Calculated properties

PBEsol predicts that the band of the bend of OH bonded to Si (the higher in wavenumber of 2 such; one mode per cell) at the reacting site before the step Al-O-H* + Hf(NMe2)4 → Al-O-Hf(NMe2)3* + HNMe2 (earlier: AlMe3 monomer binds at O-H and loses Me as CH4, then H2O replaces the grafted group's Me with OH, releasing CH4 (twice)) on hydroxylated (101) face of α-cristobalite SiO₂ with 4.9 OH nm⁻² present as single silanols (1.6 nm² surface cell) (remark: not checked against measurements; rough, from few k-points) has an infrared intensity (per cell, summed over both in-plane directions) of 20 km/mol.